{"compound": "Sn solute at the Σ11 (332)/[1-10] symmetrical tilt grain boundary of bcc Mo", "system": "Mo substitutional site, 3.8 Å off the boundary plane, 1 solute/0.93 nm²", "method": "r2SCAN meta-GGA", "remark": "this method missed its lab check", "ΔE_seg (bulk Mo substitutional reference, negative = exothermic segregation) [eV]": -0.27}